Computed values

Calculations on hole carriers in α-quartz-type AsGaO<sub>4</sub> in #152 with r2SCAN+SOC (remark: The holes are so heavy that they may hop rather than move in bands, which the calculation assumes) yield a maximum power factor per unit relaxation time (PF/τ) at room temperature of 12 ×10¹⁰ W/(m K² s), a maximum power factor per unit relaxation time (PF/τ) at 600 K of 11 ×10¹⁰ W/(m K² s) and a maximum power factor per unit relaxation time (PF/τ) at 900 K of 9.9 ×10¹⁰ W/(m K² s).
Calculations on CaSn4Te5 in Immm with r2SCAN+SOC (remark: The undoped crystal's own electrons and holes change the coefficient by 10 μV/K or more up to 10¹⁸ per cm³ at 600 K and up to 10¹⁹ at 900 K, and the second set's often at heavier doping and lower temperature too. Those values hang on the gap, and on giving electrons and holes the same relaxation time. r2SCAN usually makes a gap too narrow. HSE06 gives these bands a gap of 0.40 eV) yield a thermopower S (undoped, a direction, 300 K) of 182 μV/K, a thermopower S (undoped, a direction, 600 K) of 154 μV/K, a thermopower S (undoped, a direction, 900 K) of 121 μV/K, an intrinsic S<sub>bb</sub>(300 K) of 47 μV/K, an intrinsic S<sub>bb</sub>(600 K) of -11 μV/K and an intrinsic S<sub>bb</sub>(900 K) of -8 μV/K.
Calculations on CdCuF<sub>4</sub> in #140 with r2SCAN yield a hull distance of 0.0 meV/atom, an E<sub>coh</sub> of 3.59 eV atom⁻¹ and a density of 5.73 g/cm^3.
Calculations on Ca<sub>4</sub>O<sub>6</sub>Rh in #167 (600 K) with r2SCAN yield a frequency ω at which the normalized cumulative κ<sub>L</sub> reaches 50% of 87 cm⁻¹ and a frequency ω at which the normalized cumulative κ<sub>L</sub> reaches 90% of 286 cm⁻¹.
Calculations on In<sub>4</sub>Se<sub>8</sub>Sn in #160 with r2SCAN+rVV10 yield a vibrational free energy F<sub>vib</sub> at T = 50 K of 23 meV/atom, a vibrational free energy F<sub>vib</sub> at T = 100 K of 17 meV/atom, a vibrational free energy F<sub>vib</sub> at T = 200 K of -8 meV/atom, a vibrational free energy F<sub>vib</sub> at T = 298 K of -45 meV/atom, a vibrational free energy F<sub>vib</sub> at T = 600 K of -201 meV/atom and a vibrational free energy F<sub>vib</sub> at T = 1000 K of -467 meV/atom.
With HSE06+SOC, we obtain for hole carriers in Ag<sub>2</sub>In<sub>2</sub>STe<sub>3</sub> in #5 a max. power factor/τ (Seebeck magnitude ≥ 100 μV/K, T = 300 K) of 5.2 ×10¹⁰ W/(m K² s).
With r2SCAN, we obtain for BiF<sub>7</sub>Ge in #4 a single-crystal elastic constant C11 of 53.9 GPa, a single-crystal elastic constant C12 of 30.2 GPa, a single-crystal elastic constant C13 of 32.1 GPa, a single-crystal elastic constant C22 of 55.1 GPa, a single-crystal elastic constant C23 of 19.5 GPa and a single-crystal elastic constant C33 of 128 GPa.
Calculations on n-type carriers in GaInSe<sub>2</sub>Te<sub>2</sub>Zn in #5 with HSE06+SOC yield a max. power factor/τ (Seebeck magnitude ≥ 100 μV/K, T = 900 K) of 19 ×10¹⁰ W/(m K² s).
Calculations on CaGd<sub>2</sub>O<sub>4</sub> in #62 with r2SCAN yield a one-dimensional rms displacement of Ca atoms at 0 K of 0.052 Å, a one-dimensional rms displacement of Gd atoms at 0 K of 0.031 Å and a one-dimensional rms displacement of O atoms at 0 K of 0.059 Å.
Calculations on HfCrSi in Pnma with r2SCAN yield a percentage lattice strain Δa/a at 1% volume dilatation of 0.25, a percent change in lattice parameter b per 1% change in volume of 0.48 and an axial strain ε<sub>c</sub> (%) at a volume strain of 1% of 0.27.
Calculations on Ba3YIrO6 in R-3c (at 600 K) with r2SCAN yield a 100 × F<sub>cubic</sub>/F<sub>harmonic</sub> at classical thermal displacements of 23, a four-phonon scattering as a percentage of all scattering of heat-carrying phonons of 8 and an off-diagonal contribution to lattice thermal conductivity in percent of 14.
With r2SCAN, we obtain for Ni4HoAs2 in P4_2/mnm a free-carrier plasma frequency of 2.9 eV, an rms Fermi velocity √⟨v_F²⟩ of 0.27 ×10⁶ m/s, a Fermi-level density of states g(E<sub>F</sub>) summed over spin of 0.61 per eV per atom, an Eliashberg coupling constant λ of 0.25, a transport EPC parameter of 0.27 and a phonon energy at which the cumulative transport electron-phonon coupling reaches half its total of 18 meV.
With r2SCAN+rVV10, we obtain for Se<sub>3</sub>SnSr in #62 a mean phonon frequency ⟨ω⟩ for Sr atoms of 101 cm⁻¹, a mean phonon frequency ⟨ω⟩ for Sn atoms of 126 cm⁻¹ and a mean phonon frequency ⟨ω⟩ for Se atoms of 133 cm⁻¹.
With r2SCAN, we obtain for Hf<sub>2</sub>KO<sub>12</sub>P<sub>3</sub> in #167 a highest phonon frequency ω<sub>max</sub> of 1234 cm⁻¹, a highest zone-center longitudinal optical phonon frequency of 1234 cm⁻¹, an average phonon frequency of 471 cm⁻¹, a first-moment Debye temperature of 903 K, a widest gap in the phonon density of states of 365 cm⁻¹ and a ZPE of 87.5 meV/atom.
With r2SCAN+SOC, we obtain for Y2ScIn3Se6 in C2/m (remark: The undoped crystal's own electrons and holes change the coefficient by 10 μV/K or more up to 10¹⁸ per cm³ at 900 K, and the second set's often at heavier doping and lower temperature too. Those values hang on the gap, and on giving electrons and holes the same relaxation time. r2SCAN usually makes a gap too narrow. HSE06 gives these bands a gap of 0.95 eV) an undoped thermopower S at 600 K with relaxation time inversely proportional to the DOS of 528 μV/K and an undoped thermopower S at 900 K with relaxation time inversely proportional to the DOS of 346 μV/K.
With r2SCAN+rVV10, we obtain for AsCa<sub>2</sub>SbZn in #11 (300 K) a κ<sub>lat</sub> (a axis) of 1.7 W/(m·K), a κ<sub>L</sub> along b of 3.4 W/(m·K) and a c-axis lattice thermal conductivity of 1.2 W/(m·K).
With r2SCAN, we obtain for GeNiPd in #129 a free-carrier plasma frequency of 3.4 eV, an rms Fermi velocity √⟨v_F²⟩ of 0.62 ×10⁶ m/s, an ω<sub>log</sub> of 13 meV, a coupling-weighted RMS phonon energy of 17 meV, a λ⟨ω²⟩ of 35 meV² and a median phonon energy weighted by α²F(ω)/ω of 12 meV.
Calculations on electrons in ZrTi2O6 in Cm with r2SCAN+SOC yield a Seebeck coefficient at room temperature and a carrier concentration of 1e+18 cm⁻³ of -648 μV/K, a Seebeck coefficient at room temperature and a carrier concentration of 1e+19 cm⁻³ of -450 μV/K, a Seebeck coefficient at room temperature and a carrier concentration of 1e+20 cm⁻³ of -256 μV/K and a Seebeck coefficient at room temperature and a carrier concentration of 1e+21 cm⁻³ of -92 μV/K.
With r2SCAN, we obtain for C<sub>2</sub>K<sub>2</sub>Pt in #164 (300 K) a κ<sub>lat</sub> (a axis) of 2.3 W/(m·K), a κ<sub>L</sub> along b of 2.3 W/(m·K) and a c-axis lattice thermal conductivity of 21 W/(m·K).
With HSE06+SOC, we obtain for electrons in Ca4Ni3C5 in C2/m a Seebeck coefficient at 900 K and a carrier concentration of 1e+18 cm⁻³ of -16 μV/K, a Seebeck coefficient at 900 K and a carrier concentration of 1e+19 cm⁻³ of -16 μV/K, a Seebeck coefficient at 900 K and a carrier concentration of 1e+20 cm⁻³ of -18 μV/K and a Seebeck coefficient at 900 K and a carrier concentration of 1e+21 cm⁻³ of -34 μV/K.
With HSE06, we obtain for O<sub>6</sub>RhRuSn in #102 an optical dielectric constant of 8.77, an optical refractive index of 2.96, a birefringence Δn of 0.027, a sub-gap reflectivity R of 0.245 and an α<sub>el</sub> of 17.1 Å³ per formula unit.
With r2SCAN, we obtain for YNiP in P63/mmc a TCR at room temperature of 0.38 % per K, an electrical resistivity at 77 K of 3.5 uOhm cm, a 8 nm wire resistivity at room temperature along the best of three axes of 39 uOhm cm, a current-weighted carrier mean free path ℓ (300 K) of 6.3 nm, a Drude lifetime τ<sub>D</sub> at room temperature of 13 fs and an electronic part of the thermal conductivity at room temperature derived from the electrical resistivity via the W–F law of 27 W/(m·K).
With r2SCAN+rVV10 and r2SCAN, we obtain for chalcopyrite AgGaSe<sub>2</sub> (remark: signs depend on the cell's orientation) a piezoelectric matrix element e<sub>14</sub> (stress-charge form) of 0.35 C m⁻² and a piezoelectric matrix element e<sub>36</sub> (stress-charge form) of 0.04 C m⁻².
Calculations on O<sub>12</sub>Sc<sub>6</sub>Ta in #148 with r2SCAN yield a mean phonon frequency ⟨ω⟩ for Sc atoms of 240 cm⁻¹, a mean phonon frequency ⟨ω⟩ for Ta atoms of 124 cm⁻¹ and a mean phonon frequency ⟨ω⟩ for O atoms of 413 cm⁻¹.